Calculated properties

Q: What does rev-vdW-DF2 give for Al/Sc-terminated Al$_{3}$Sc(111) with adsorbed Al(C$_{2}$H$_{5}$)Cl$_{2}$?
A: The r$_{max}$(Al–Cl), adsorbate-internal bonds is 2.40 angstrom.

Task: estimate the rev-vdW-DF2 result for Al(N(CH$_{3}$)$_{2}$)Cl$_{2}$ adsorbed on Al-terminated RuAl(100).
Answer: r$_{max}$(Al–Cl), adsorbate-internal bonds 2.29 angstrom